| Crystal | Space group | System | Functional | Transverse speed of sound in a polycrystal [km/s] | Elastic Debye temperature [K] |
|---|---|---|---|---|---|
| ordered BeTe0.75Se0.25 | P-43m, cubic | - | DFT-PBEsol | 2.945 | 353.1 |
| B19 IrMo | Pmma, orthorhombic | - | DFT-PBEsol | 3.433 | 465.6 |
| Sc3AlN4 | Pm-3m | - | DFT-PBEsol | 6.302 | 943.1 |
| Cu3Au-type Au3Pd | - | - | DFT-PBEsol | 1.272 | 169.5 |
| Cs3RbBr4 | Pm-3m | - | DFT-PBE | 1.254 | 113.8 |
| MoTa3 | Fm-3m, cubic | - | PET-OMAD-S (machine-learned potential) | 1.488 | 195.6 |
| K4IF3 | Pm-3m | - | DFT-PBE | 2.031 | 217.0 |
| BGaP2 | P-4m2, tetragonal | +3% biaxial strain in the (001) plane | DFT-PBEsol | 4.622 | 600.8 |
| OP2Si2 | Cmc2_1, orthorhombic | - | DFT-PBEsol | 3.852 | 479.1 |
| C4NbZr3 | Pm-3m, cubic | - | DFT-PBEsol | 5.155 | 735.7 |
| Cu3AlGa2O6 | C2/m | - | DFT-PBEsol | 3.393 | 515.3 |
| Rb4ClF3 | Pm-3m | - | DFT-PBE | 1.838 | 200.2 |
| ordered Mg0.5Zn0.5O | R3m, rhombohedral | +1.5% biaxial strain in the (0001) plane | DFT-PBEsol | 3.224 | 470.2 |
| NaLi3Te2 | Pn-3m | - | PET-OMAD-S (machine-learned potential) | 1.740 | 198.3 |
| ClF3K4 | Pm-3m, cubic | - | DFT-PBEsol | 2.508 | 295.0 |
| In2AlP2Sb | I-4m2 | - | DFT-PBEsol | 2.481 | 277.7 |